Relaxed structures from a DFT study of these cases:
- atomic S on the Sc-terminated ScSi(010) surface; axes c < a < b, 1.7 S atoms/nm²
- subsurface interstitial S under the Sc-terminated ScSi(010) surface; axes c < a < b, 1.7 S atoms/nm²
- inward diffusion of S at the Sc-terminated ScSi(010) surface; axes c < a < b, 1.7 S atoms/nm²
- outward diffusion of S at the Sc-terminated ScSi(010) surface; axes c < a < b, 1.7 S atoms/nm²
- the transition state for diffusion of S into the Sc-terminated ScSi(010) surface; axes c < a < b, 1.7 S atoms/nm²

They can include metastable forms, forms that only their symmetry keeps from distorting, and reference structures, such as a clean host or a free molecule. Many lattices were held, and may come from another functional. Learned potentials proposed many of the starting structures, and made any amorphous part.

A slab (1 S, 24 Sc and 24 Si atoms), relaxed in rev-vdW-DF2 with the first 16 atoms held:
49
Lattice="7.9506 0 0 -3.9753 7.3165 0 0 0 26.1" pbc="T T F"
Sc 1.988 2.744 5.5
Sc 5.963 2.744 5.5
Sc -1.988 6.402 5.5
Sc 1.988 6.402 5.5
Si 0 0.915 6.062
Si 3.975 0.915 6.062
Si 0 4.573 6.062
Si 3.975 4.573 6.062
Si 0 2.744 7.682
Si 3.975 2.744 7.682
Si 0 6.402 7.682
Si 3.975 6.402 7.682
Sc 1.988 0.915 8.244
Sc 5.963 0.915 8.244
Sc -1.988 4.573 8.244
Sc 1.988 4.573 8.244
Sc -0.002 2.744 10.426
Sc 3.973 2.744 10.426
Sc -0.002 6.402 10.431
Sc 3.973 6.402 10.426
Si 1.987 0.916 10.999
Si 5.96 0.916 10.999
Si -1.989 4.572 10.998
Si 1.984 4.572 10.998
Si 1.985 2.744 12.613
Si 5.96 2.744 12.613
Si -1.989 6.402 12.606
Si 1.983 6.402 12.606
Sc -0.002 0.924 13.158
Sc 3.973 0.921 13.192
Sc -0.003 4.567 13.192
Sc 3.973 4.564 13.158
Sc 1.985 2.744 15.381
Sc 5.96 2.744 15.381
Sc -1.948 6.402 15.355
Sc 1.942 6.402 15.356
Si -0.003 1.012 15.866
Si 3.972 4.477 15.866
Si 3.972 0.917 15.969
Si -0.003 4.571 15.97
Si 3.972 6.403 17.148
Si -0.003 6.403 17.645
Si 3.972 2.702 17.652
Si -0.003 2.786 17.654
Sc 1.886 0.851 18.063
Sc 6.058 0.851 18.063
Sc -2.089 4.637 18.063
Sc 2.083 4.637 18.063
S 3.975 6.401 19.361

A slab (1 S, 24 Sc and 24 Si atoms), relaxed in rev-vdW-DF2 with the first 16 atoms held:
49
Lattice="7.9506 0 0 -3.9753 7.3165 0 0 0 26.1" pbc="T T F"
Sc 1.988 2.744 5.5
Sc 5.963 2.744 5.5
Sc -1.988 6.402 5.5
Sc 1.988 6.402 5.5
Si 0 0.915 6.062
Si 3.975 0.915 6.062
Si 0 4.573 6.062
Si 3.975 4.573 6.062
Si 0 2.744 7.682
Si 3.975 2.744 7.682
Si 0 6.402 7.682
Si 3.975 6.402 7.682
Sc 1.988 0.915 8.244
Sc 5.963 0.915 8.244
Sc -1.988 4.573 8.244
Sc 1.988 4.573 8.244
Sc -0.002 2.741 10.432
Sc 3.973 2.737 10.43
Sc -0.002 6.405 10.43
Sc 3.973 6.401 10.432
Si 1.985 0.913 11.002
Si 5.961 0.913 11.003
Si -1.99 4.571 10.996
Si 1.985 4.571 10.996
Si 1.981 2.739 12.615
Si 5.964 2.739 12.614
Si -1.994 6.402 12.613
Si 1.989 6.403 12.614
Sc -0.003 4.587 13.149
Sc 3.972 4.554 13.149
Sc -0.003 0.912 13.201
Sc 3.972 0.913 13.2
Sc 1.974 2.73 15.376
Sc 5.965 2.73 15.376
Sc -2 6.407 15.373
Sc 1.989 6.407 15.374
Si 3.969 4.546 15.871
Si -0.006 4.592 15.871
Si -0.006 0.91 15.962
Si 3.969 0.911 15.986
Si -0.006 2.838 17.523
Si 3.969 6.297 17.52
Si 3.969 2.73 17.62
Si -0.007 6.406 17.619
Sc -1.994 4.568 18.013
Sc 1.981 4.568 18.013
Sc 1.888 0.909 18.17
Sc 6.049 0.909 18.169
S -0.008 0.93 19.791

A slab (1 S, 24 Sc and 24 Si atoms), relaxed in rev-vdW-DF2 with the first 16 atoms held:
49
Lattice="7.9506 0 0 -3.9753 7.3165 0 0 0 26.1" pbc="T T F"
Sc 1.988 2.744 5.5
Sc 5.963 2.744 5.5
Sc -1.988 6.402 5.5
Sc 1.988 6.402 5.5
Si 0 0.915 6.062
Si 3.975 0.915 6.062
Si 0 4.573 6.062
Si 3.975 4.573 6.062
Si 0 2.744 7.682
Si 3.975 2.744 7.682
Si 0 6.402 7.682
Si 3.975 6.402 7.682
Sc 1.988 0.915 8.244
Sc 5.963 0.915 8.244
Sc -1.988 4.573 8.244
Sc 1.988 4.573 8.244
Sc -0.002 2.741 10.431
Sc 3.973 2.741 10.431
Sc -0.003 6.4 10.429
Sc 3.975 6.4 10.43
Si 1.986 0.913 11.003
Si 5.961 0.916 10.997
Si -1.99 4.57 11.002
Si 1.986 4.567 10.996
Si 1.985 2.741 12.62
Si 5.96 2.741 12.62
Si -1.99 6.399 12.618
Si 1.985 6.399 12.591
Sc -0.003 0.914 13.178
Sc 3.973 0.914 13.178
Sc -0.002 4.567 13.178
Sc 3.972 4.568 13.178
Sc 1.983 6.396 15.317
Sc 1.983 2.716 15.395
Sc 5.959 2.76 15.395
Sc -1.992 6.396 15.387
Si -0.017 0.922 15.936
Si 3.983 0.922 15.936
Si 0.008 4.553 15.936
Si 3.958 4.553 15.936
Si 0.056 6.396 17.491
Si 3.909 6.396 17.491
Si -0.004 2.737 17.618
Si 3.971 2.737 17.618
Sc 5.958 0.893 18.044
Sc 1.983 4.582 18.044
Sc 1.983 0.736 18.273
Sc -1.992 4.738 18.273
S -1.991 6.395 20.085

A slab (1 S, 24 Sc and 24 Si atoms), relaxed in rev-vdW-DF2 with the first 16 atoms held:
49
Lattice="7.9506 0 0 -3.9753 7.3165 0 0 0 26.1" pbc="T T F"
Sc 1.988 2.744 5.5
Sc 5.963 2.744 5.5
Sc -1.988 6.402 5.5
Sc 1.988 6.402 5.5
Si 0 0.915 6.062
Si 3.975 0.915 6.062
Si 0 4.573 6.062
Si 3.975 4.573 6.062
Si 0 2.744 7.682
Si 3.975 2.744 7.682
Si 0 6.402 7.682
Si 3.975 6.402 7.682
Sc 1.988 0.915 8.244
Sc 5.963 0.915 8.244
Sc -1.988 4.573 8.244
Sc 1.988 4.573 8.244
Sc -0.002 2.743 10.431
Sc 3.974 2.743 10.429
Sc -0.002 6.404 10.428
Sc 3.974 6.4 10.428
Si 1.982 0.914 10.999
Si 5.964 0.914 10.999
Si -1.986 4.573 10.999
Si 1.982 4.573 10.999
Si 1.975 2.744 12.612
Si 5.971 2.744 12.612
Si -1.99 6.402 12.61
Si 1.985 6.402 12.611
Sc 3.973 0.91 13.147
Sc 3.973 4.577 13.147
Sc -0.002 0.914 13.199
Sc -0.002 4.573 13.199
Sc 2.015 2.745 15.373
Sc 5.93 2.745 15.373
Sc -1.99 6.403 15.389
Sc 1.984 6.403 15.389
Si 3.972 0.776 15.79
Si 3.972 4.715 15.79
Si -0.003 0.939 15.98
Si -0.003 4.55 15.981
S 3.973 2.746 17.297
Si -0.003 2.745 17.643
Si 3.972 6.463 17.649
Si -0.003 6.344 17.651
Sc 2.129 1.005 18.105
Sc 5.815 1.005 18.105
Sc -2.135 4.486 18.105
Sc 2.129 4.486 18.105
Si 3.973 2.746 19.542

A slab (1 S, 24 Sc and 24 Si atoms), relaxed in rev-vdW-DF2 with the first 16 atoms held:
49
Lattice="7.9506 0 0 -3.9753 7.3165 0 0 0 26.1" pbc="T T F"
Sc 1.988 2.744 5.5
Sc 5.963 2.744 5.5
Sc -1.988 6.402 5.5
Sc 1.988 6.402 5.5
Si 0 0.915 6.062
Si 3.975 0.915 6.062
Si 0 4.573 6.062
Si 3.975 4.573 6.062
Si 0 2.744 7.682
Si 3.975 2.744 7.682
Si 0 6.402 7.682
Si 3.975 6.402 7.682
Sc 1.988 0.915 8.244
Sc 5.963 0.915 8.244
Sc -1.988 4.573 8.244
Sc 1.988 4.573 8.244
Sc -0.002 2.741 10.399
Sc 3.974 2.741 10.448
Sc -0.001 6.41 10.439
Sc 3.974 6.389 10.44
Si 1.967 0.901 10.995
Si 5.98 0.9 10.995
Si -1.97 4.582 10.995
Si 1.968 4.581 10.995
Si 1.906 2.741 12.555
Si 6.041 2.74 12.555
Si -1.989 6.399 12.644
Si 1.986 6.399 12.644
Sc 3.974 0.867 13.134
Sc 3.974 4.613 13.135
Sc -0.002 0.916 13.249
Sc -0.002 4.565 13.25
S 3.973 2.739 14.671
Sc 1.764 2.739 15.485
Sc 6.183 2.739 15.485
Sc -1.989 6.397 15.471
Sc 1.986 6.397 15.471
Si -0.002 0.828 16.072
Si -0.002 4.65 16.072
Si 3.974 0.832 16.172
Si 3.974 4.646 16.172
Si -0.001 2.739 17.746
Si 3.974 2.739 17.83
Si -0.001 6.358 17.871
Si 3.973 6.437 17.869
Sc 2.003 0.923 18.133
Sc 5.944 0.924 18.133
Sc -2.006 4.554 18.134
Sc 2.003 4.554 18.134

A slab (1 S, 24 Sc and 24 Si atoms), relaxed in rev-vdW-DF2 with the first 16 atoms held:
49
Lattice="7.9506 0 0 -3.9753 7.3165 0 0 0 26.1" pbc="T T F"
Sc 1.988 2.744 5.5
Sc 5.963 2.744 5.5
Sc -1.988 6.402 5.5
Sc 1.988 6.402 5.5
Si 0 0.915 6.062
Si 3.975 0.915 6.062
Si 0 4.573 6.062
Si 3.975 4.573 6.062
Si 0 2.744 7.682
Si 3.975 2.744 7.682
Si 0 6.402 7.682
Si 3.975 6.402 7.682
Sc 1.988 0.915 8.244
Sc 5.963 0.915 8.244
Sc -1.988 4.573 8.244
Sc 1.988 4.573 8.244
Sc -0.018 2.731 10.452
Sc 3.989 2.731 10.452
Sc 0.014 6.416 10.452
Sc 3.958 6.416 10.452
Si 1.986 0.915 10.991
Si 5.961 0.915 10.964
Si 1.986 4.543 10.956
Si -1.99 4.604 10.956
Si 5.961 2.823 12.547
Si 1.986 6.324 12.547
Si 1.986 2.814 12.629
Si -1.99 6.333 12.629
Sc 0.205 0.915 13.22
Sc 3.767 0.915 13.221
Sc -0.002 4.574 13.248
Sc 3.973 4.574 13.248
S 5.961 0.917 14.083
Sc 1.985 2.729 15.478
Sc -1.99 6.418 15.478
Sc 5.96 2.799 15.579
Sc 1.985 6.349 15.577
Si -0.003 4.574 16.057
Si 3.972 4.574 16.057
Si 0.068 0.916 16.151
Si 3.902 0.916 16.151
Si 0.017 2.753 17.774
Si 3.953 2.752 17.774
Si -0.022 6.396 17.774
Si 3.992 6.395 17.774
Sc 5.961 0.916 18.135
Sc -1.99 4.561 18.146
Sc 1.985 4.587 18.146
Sc 1.985 0.915 18.239

A slab (1 S, 24 Sc and 24 Si atoms), relaxed in rev-vdW-DF2 with the first 16 atoms held:
49
Lattice="7.9506 0 0 -3.9753 7.3165 0 0 0 26.1" pbc="T T F"
Sc 1.988 2.744 5.5
Sc 5.963 2.744 5.5
Sc -1.988 6.402 5.5
Sc 1.988 6.402 5.5
Si 0 0.915 6.062
Si 3.975 0.915 6.062
Si 0 4.573 6.062
Si 3.975 4.573 6.062
Si 0 2.744 7.682
Si 3.975 2.744 7.682
Si 0 6.402 7.682
Si 3.975 6.402 7.682
Sc 1.988 0.915 8.244
Sc 5.963 0.915 8.244
Sc -1.988 4.573 8.244
Sc 1.988 4.573 8.244
Sc -0.002 2.748 10.438
Sc 3.973 2.748 10.426
Sc -0.002 6.396 10.42
Sc 3.973 6.404 10.432
Si 1.984 0.919 10.991
Si 5.961 0.919 10.992
Si -1.996 4.568 11.003
Si 1.991 4.568 11.003
Si 1.996 2.745 12.635
Si 5.95 2.746 12.635
Si -1.994 6.402 12.599
Si 1.989 6.401 12.598
Sc 3.973 0.906 13.109
Sc -0.003 0.924 13.188
Sc -0.003 4.557 13.16
Sc 3.972 4.589 13.216
Sc -2 6.442 15.331
Sc 1.99 6.442 15.33
Sc 2.081 2.747 15.417
Sc 5.862 2.75 15.416
S 3.976 0.915 15.629
Si -0.003 4.521 15.852
Si -0.005 0.989 15.957
Si 3.969 4.625 16.042
Si -0.008 6.409 17.261
Si -0.007 2.783 17.635
Si 3.967 6.522 17.612
Si 3.967 3.008 17.93
Sc 2.109 0.942 18.085
Sc 5.824 0.944 18.078
Sc -1.905 4.764 18.145
Sc 1.89 4.766 18.147
Si -0.006 6.629 19.519

A slab (1 S, 24 Sc and 24 Si atoms), relaxed in rev-vdW-DF2 with the first 16 atoms held:
49
Lattice="7.9506 0 0 -3.9753 7.3165 0 0 0 26.1" pbc="T T F"
Sc 1.988 2.744 5.5
Sc 5.963 2.744 5.5
Sc -1.988 6.402 5.5
Sc 1.988 6.402 5.5
Si 0 0.915 6.062
Si 3.975 0.915 6.062
Si 0 4.573 6.062
Si 3.975 4.573 6.062
Si 0 2.744 7.682
Si 3.975 2.744 7.682
Si 0 6.402 7.682
Si 3.975 6.402 7.682
Sc 1.988 0.915 8.244
Sc 5.963 0.915 8.244
Sc -1.988 4.573 8.244
Sc 1.988 4.573 8.244
Sc -0.004 2.745 10.422
Sc 3.978 2.736 10.438
Sc 0.002 6.41 10.438
Sc 3.971 6.401 10.422
Si 1.98 0.915 10.994
Si 5.967 0.915 11.034
Si -1.989 4.559 10.977
Si 1.987 4.588 10.977
Si 5.97 2.748 12.633
Si 1.98 2.75 12.555
Si -1.996 6.396 12.555
Si 1.994 6.398 12.632
Sc -0.007 0.915 13.183
Sc 3.97 4.536 13.187
Sc -0.004 4.61 13.187
Sc 3.98 0.914 13.322
Sc 1.766 3.064 15.233
Sc -2.21 6.084 15.231
Sc 6.203 2.863 15.397
Sc 2.228 6.284 15.396
S 2.723 0.915 15.524
Si -0.014 0.915 15.959
Si 4.014 4.322 16.048
Si 0.039 4.826 16.048
Si 4.702 0.915 16.316
Si 0.173 2.782 17.587
Si 4.15 6.363 17.589
Sc 2.202 0.916 17.9
Si 4.283 2.742 17.981
Si 0.308 6.405 17.981
Sc 2.178 4.483 18.115
Sc -1.797 4.663 18.115
Sc 6.323 0.915 18.34
